{"formula": "InP", "case": "H–H defect pair (Hᵢ–Hᵢ), charge 0, D2d symmetry, local vibrational mode: the highest of 3, mainly a stretch of H-H", "xc": "DFT-r2SCAN", "share of the mode's kinetic energy (on one of the defect's two H)": 0.50, "share of the mode's kinetic energy (on the other of the defect's two H)": 0.50, "angle of the motion from a ⟨100⟩ direction (for the other of the defect's two H) [degrees]": 3}
{"formula": "(111) surface of silicon with every outermost atom terminated by a single bromine atom", "case": "etch step (*Si)3SiBr + H2O(g) + H2O(g) → (*Si)3Si(OH) + HBr(g) + H2O(g) (H2O replacing Br, with a second H2O as the proton's relay), 1.15 nm² cell", "xc": "HSE06-D3(BJ)//r²SCAN+rVV10", "remark": "its k-points omit Γ, so the gap may be too wide", "calculated gap of the thin slab with its surface states (before the step) [eV]": 1.71, "highest occupied level of the slab (before the step, relative to vacuum) [eV]": -6.01, "lowest unoccupied level of the slab (before the step, relative to vacuum) [eV]": -4.29, "calculated gap of the thin slab with its surface states (after the step, with any gaseous product gone) [eV]": 1.73, "highest occupied level of the slab (after the step, with any gaseous product gone, relative to vacuum) [eV]": -5.97, "lowest unoccupied level of the slab (after the step, with any gaseous product gone, relative to vacuum) [eV]": -4.24}
{"formula": "alpha-quartz SiO2", "sg": "P3221", "case": "P on Si's site next to interstitial H, net spin 1 μB at charge -1 and 0 μB at charge -2, in a metastable form at charge -1", "xc": "DFT-r2SCAN", "remark": "one charge is never the lowest (negative U); the pair isn't bound at some charges", "mass-weighted displacement ΔQ between the charge states (-1/-2) [amu^½ Å]": 4.22, "largest displacement of an atom between the charge states (-1/-2) [Å]": 0.41}
{"formula": "amorphous phase of In-Ga-Zn-O with 1:3:6 cation stoichiometry", "case": "O atom (bonded to 2 Ga and 2 Zn; 3.20 Å from the defect) at an O vacancy holding two H (charge 0; as two H on metals; the missing O was bonded to 4 Zn; nearest metals Zn at 1.8 Å, Zn at 2.1 Å, Zn at 2.4 Å, Zn at 2.8 Å and Ga at 3.4 Å)", "xc": "DFT-r2SCAN", "remark": "such values missed their lab check; a learned potential made the glass", "quadrupole coupling C_Q of ¹⁷O [MHz]": 3.29, "field-gradient asymmetry η": 0.69}
{"formula": "Si at the Σ3 (112)[11̄0] twin (coherent, symmetric tilt) in bcc W", "case": "substituting for W, 8.13 solute atoms per nm²", "xc": "r²SCAN + Landauer transport", "remark": "this method missed its lab check on pure metals' clean boundaries; the solute changed the boundary's structure; may not be converged", "specific resistance added to the clean boundary's [fΩ m²]": 1.05, "specific resistance [fΩ m²]": 2.04, "mean electron reflection probability [%]": 63.1, "Landauer conductance per area [×10¹⁵ S/m²]": 0.3090}
{"formula": "AlCl* on Al-terminated Ni₂Al₃(101̄1)", "xc": "rev-vdW-DF2", "remark": "this method missed its lab check on binding energies", "harmonic free energy of adsorption at 10 Pa (200 °C) [eV]": -1.04, "harmonic free energy of adsorption at 10 Pa (300 °C) [eV]": -0.81, "harmonic free energy of adsorption at 10 Pa (400 °C) [eV]": -0.57}
{"formula": "bare Ta(110)", "case": "ordered monolayer of the alkyne C12H5F17 (R-C≡CH → RCC* + ½ H2, R = 1H,1H,2H,2H-perfluorodecyl), 2.61 molecules per nm², 1 per cell", "xc": "optB88-vdW on rev-vdW-DF2 geometries", "remark": "this kind of calculation missed its lab check; such changes were mostly too negative; noisy by about 0.05 eV", "change in work function on coating [eV]": -0.05}
{"formula": "bimolecular gas-phase O-transfer step from Ru(CO)₃ + N₂O to RuO(CO)₃ + N₂", "xc": "transition-state theory with Eckart tunneling on ωB97M-V//ωB97X-D3(BJ)", "remark": "this method missed its lab check on rates; spin-contaminated; overstated, as the saddle lies below the reactants; a far lower saddle may exist", "log10 of the rate constant in cm³ molecule⁻¹ s⁻¹ (100 °C, high-pressure limit)": -13.0, "log10 of the rate constant in cm³ molecule⁻¹ s⁻¹ (200 °C, high-pressure limit)": -13.2, "log10 of the rate constant in cm³ molecule⁻¹ s⁻¹ (300 °C, high-pressure limit)": -13.2, "log10 of the rate constant in cm³ molecule⁻¹ s⁻¹ (400 °C, high-pressure limit)": -13.2}
{"formula": "amorphous oxide of In and Zn in the atomic ratio 1:2", "case": "O atom (neighbours Zn at 1.89 Å (which has 4 O), Zn at 1.92 Å (4 O), Zn at 2.04 Å (3 O), Zn at 2.10 Å (4 O); 2.46 Å from the defect) at an O vacancy holding one H (charge -1; as H on metal; the missing O was bonded to 4 Zn; nearest metals Zn at 1.6 Å, Zn at 1.6 Å, Zn at 1.8 Å, Zn at 2.1 Å and Zn at 3.3 Å)", "xc": "HSE06 on r²SCAN geometries", "remark": "such values missed their lab check; a learned potential made the glass; it may ionize in a larger cell; metals trap two of the electrons, and in HSE06 such forms are almost never as stable as charge +1", "quadrupole coupling C_Q of ¹⁷O [MHz]": -2.38, "field-gradient asymmetry η": 0.41}
{"formula": "second transition state (TS2) of Ge–Si bond oxidation by the ClO⁻ anion in water, GeH(SiH₃)₂–SiH₃ SiGe model cluster", "case": "3 further explicit waters, etchant at 1 mol/L, multistep oxidation; at this point: Ge-O forms, Ge-Si breaks and O-Cl breaks", "xc": "ωB97M-V/SMD//B3LYP-D4", "Ge-Si Wiberg bond order (bond to the leaving group)": 0.78, "intrinsic atomic orbital charge on the central Ge [e]": -0.16, "intrinsic atomic orbital charge on the leaving Si [e]": 0.63, "Ge-O Wiberg bond order (forming bond)": 0.10}
{"formula": "YAl₃N₄", "sg": "Cm", "case": "Pb-on-Y substitution (Pb(Y)), an ordered alloy, with the pure elements as reservoirs", "xc": "DFT-HSE06", "remark": "a hybrid suits this metal reservoir poorly; not checked against measurements", "formation energy with Fermi level in mid gap [eV]": 4.47, "most stable charge with Fermi level in mid gap [e]": 1, "formation energy with Fermi level at valence band top (charge +1) [eV]": 2.60}
{"formula": "ordered Ga₀.₅Al₀.₅Sb", "sg": "P4̄m2", "case": "Cl-on-Sb substitution (Cl(Sb)), an ordered alloy", "xc": "r²SCAN+rVV10 with HSE06 band edges", "remark": "a charge may not be stable; a further charge may be stable", "lowest stable charge [e]": -1}
{"formula": "diamond (C)", "case": "Be–vacancy pair (V(C)–Be(C)), charge -1, spin 1/2, about Cs symmetry, nucleus: C with 4 C at 1.54 to 1.55 Å, 2.45 Å from the atom with the most spin", "xc": "DD-PBE0 on HSE06 geometries", "isotropic ¹³C hyperfine coupling a [MHz]": 25.7, "axial ¹³C hyperfine coupling b (A∥ = a + 2b) [MHz]": 3.89, "net spin on the atom (in its Voronoi cell) [electrons]": 0.030}
{"formula": "LiNbO3-type LiTaO₃", "case": "Au-on-Ta substitution (Au(Ta))", "xc": "DFT-r2SCAN", "distance from the Au atom to its nearest neighbour, O (charge -4) [Å]": 2.01, "displacement of the Au atom from the lattice site (charge -4) [Å]": 1.00}
{"formula": "Lu-doped polar orthorhombic HfO₂ (Pca2₁) with Lu on 6.25% of cation sites and charge-compensating vacancies on 1.56% of O sites", "case": "(111) film at +2% biaxial strain, one quasi-random Hf30Lu2O63 cell", "xc": "r²SCAN+rVV10", "mean Born effective charge of Lu [e]": 3.84, "mean Born effective charge of Hf [e]": 5.17, "mean Born effective charge of O [e]": -2.58}
{"formula": "MoC", "sg": "P-6m2", "case": "K migration by the vacancy mechanism, on Mo's site, paired with a vacancy of Mo", "xc": "PBEsol on r²SCAN geometries", "remark": "the same calculation in r2SCAN missed its lab check", "activation energy of diffusion at a fixed vacancy concentration [eV]": 1.53}